Computed values

monoclinic Ca2Pd2Au3 (space group C2/m), (001) surface plane, 6.4 Å thick film by DFT-HSE06 → electron work function 4.24 eV
orthorhombic CaMgIn (space group Pnma), (001) surface plane, 8.7 Å thick film by SCAN+rVV10 → electron work function 3.23 eV
Zr8NO2, slab cut parallel to the (10-10) plane, about 12 Å thick, orientation given in the ordered crystal's axes, with sulfur in place of the outermost oxygen by DFT-r2SCAN → electron work function 3.19 eV
Hf3Ti2S4Se6, neutral titanium monovacancy (next to 4 S and 2 Se) in a sheet, calculated in a cell of 30 atoms by DFT-HSE06 (remark: doubtful: the cell, or its vacuum, may be too small for this result) → electron work function 6.51 eV